Compound & Symmetry & experiment & Functional & Remark & Result \\
\hline
Ti2O3 & C2/c, No. 15 & - & r2SCAN+U & the magnetic order is undecided & largest atom-resolved magnetic moment 0.64 μ_B; μ0M 0.00 T \\
α-FeF3 & - & ordered moment = 4.45 μB (rhombohedral, for Fe, neutron diffraction), saturation magnetisation = 0.004 T (300 K, weak net moment of antiferromagnet) & r2SCAN+U & - & largest atom-resolved magnetic moment 4.08 μ_B; μ0M 0.00 T; magnetic energy difference ΔE = E_other − EFM (lowest-energy other order) -135 meV per magnetic atom \\
VO2 & P21/c, No. 14 & - & SCAN & - & largest atom-resolved magnetic moment 0.79 μ_B; μ0M 0.36 T; magnetic energy difference ΔE = E_other − EFM (lowest-energy other order) 15 meV per magnetic atom \\
Sr2NbVO6 & I4/m & - & r2SCAN+U & - & largest atom-resolved magnetic moment 1.44 μ_B; μ0M 0.00 T; magnetic energy difference ΔE = E_other − EFM (lowest-energy other order) -44 meV per magnetic atom \\
La3Mg & P63/mmc & - & r2SCAN meta-GGA & the magnetic order is undecided & largest atom-resolved magnetic moment 0.09 μ_B; μ0M 0.04 T; magnitude of the spin polarisation of the Fermi-level density of states 12 %; magnetic energy difference ΔE = E_other − EFM (lowest-energy other order) 2 meV per magnetic atom \\
FeBaN3 & Cmcm, No. 63 & - & DFT (PBEsol) & the magnetic order is undecided & largest atom-resolved magnetic moment 0.16 μ_B; μ0M 0.00 T; magnitude of the spin polarisation of the Fermi-level density of states 0.00 %; magnetic energy difference ΔE = E_other − EFM (lowest-energy other order) -3 meV per magnetic atom \\
CrTa4C4 & I4/m, No. 87 & - & r2SCAN meta-GGA & - & largest atom-resolved magnetic moment 2.49 μ_B; μ0M 0.00 T; magnitude of the spin polarisation of the Fermi-level density of states 0.00 %; magnetic energy difference ΔE = E_other − EFM (lowest-energy other order) -53.7 meV per magnetic atom \\
FeMnB6 & Cm, No. 8 & - & r2SCAN meta-GGA & - & largest atom-resolved magnetic moment 0.65 μ_B; μ0M 0.00 T; magnitude of the spin polarisation of the Fermi-level density of states 0.00 % \\
IrBa6O2 & C2/c, No. 15 & - & r2SCAN+rVV10 & - & largest atom-resolved magnetic moment 0.02 μ_B; μ0M 0.02 T; magnitude of the spin polarisation of the Fermi-level density of states 10 % \\
Cs7B12H12 & R-3m, No. 166 & - & r2SCAN meta-GGA & the magnetic order is undecided & largest atom-resolved magnetic moment 0.02 μ_B; μ0M 0.01 T; magnitude of the spin polarisation of the Fermi-level density of states 48 % \\
Sc4Ca6Li2O11 & R3m, No. 160 & - & r2SCAN meta-GGA & the magnetic order is undecided & largest atom-resolved magnetic moment 0.29 μ_B; μ0M 0.00 T; magnitude of the spin polarisation of the Fermi-level density of states 0.00 %; magnetic energy difference ΔE = E_other − EFM (lowest-energy other order) -2 meV per magnetic atom \\
Ta3TiBa4O12 & P4/mmm, No. 123 & - & r2SCAN meta-GGA & - & largest atom-resolved magnetic moment 0.39 μ_B; μ0M 0.03 T; magnitude of the spin polarisation of the Fermi-level density of states 18 % \\
VNbO4 & P-421m, No. 113 & - & r2SCAN+U & - & largest atom-resolved magnetic moment 1.52 μ_B; μ0M 0.00 T; magnetic energy difference ΔE = E_other − EFM (lowest-energy other order) -2 meV per magnetic atom \\
GaSr2 & Pnma, No. 62 & - & r2SCAN meta-GGA & - & largest atom-resolved magnetic moment 0.11 μ_B; μ0M 0.00 T; magnitude of the spin polarisation of the Fermi-level density of states 0.00 %; magnetic energy difference ΔE = E_other − EFM (lowest-energy other order) -10 meV per magnetic atom \\
BaSiC & F-43m, No. 216 & - & r2SCAN meta-GGA & - & largest atom-resolved magnetic moment 0.16 μ_B; μ0M 0.08 T; magnitude of the spin polarisation of the Fermi-level density of states 97 %; magnetic energy difference ΔE = E_other − EFM (lowest-energy other order) 27 meV per magnetic atom \\
YCu2O4 & I41/a & - & r2SCAN+U & - & largest atom-resolved magnetic moment 0.64 μ_B \\
RuFeCs4O6 & C2, No. 5 & - & r2SCAN+U & the magnetic order is undecided & largest atom-resolved magnetic moment 3.71 μ_B; μ0M 0.19 T; magnetic energy difference ΔE = E_other − EFM (lowest-energy other order) -11 meV per magnetic atom \\
Mo2O5 & Pmmn, No. 59 & - & r2SCAN+U & - & largest atom-resolved magnetic moment 0.40 μ_B; μ0M 0.00 T; magnetic energy difference ΔE = E_other − EFM (lowest-energy other order) -121 meV per magnetic atom \\
Pt4Mn6NiMg4Sr5O30 & C2/m, No. 12 & - & r2SCAN meta-GGA & the magnetic order is undecided & largest atom-resolved magnetic moment 2.60 μ_B; μ0M 0.07 T; magnetic energy difference ΔE = E_other − EFM (lowest-energy other order) 0.0 meV per magnetic atom \\
Be3IrLa3B2 & P-62m, No. 189 & - & r2SCAN meta-GGA & - & largest atom-resolved magnetic moment 0.12 μ_B; μ0M 0.10 T; magnitude of the spin polarisation of the Fermi-level density of states 28 % \\
Mn2Sc & Cmcm, No. 63 & - & r2SCAN meta-GGA & - & largest atom-resolved magnetic moment 3.57 μ_B; μ0M 0.00 T; magnitude of the spin polarisation of the Fermi-level density of states 0.00 % \\
NiMoN2 & P63/mmc & - & r2SCAN meta-GGA & - & largest atom-resolved magnetic moment 1.47 μ_B; magnetic energy difference ΔE = E_other − EFM (lowest-energy other order) -49 meV per magnetic atom \\
CuGeF6 & P-1, No. 2 & - & r2SCAN+U & the magnetic order is undecided & largest atom-resolved magnetic moment 0.84 μ_B; μ0M 0.00 T; magnetic energy difference ΔE = E_other − EFM (lowest-energy other order) 0.0 meV per magnetic atom \\
KUS3 & Pnma & - & r2SCAN meta-GGA & - & largest atom-resolved magnetic moment 1.15 μ_B; μ0M 0.00 T; magnetic energy difference ΔE = E_other − EFM (lowest-energy other order) -4 meV per magnetic atom \\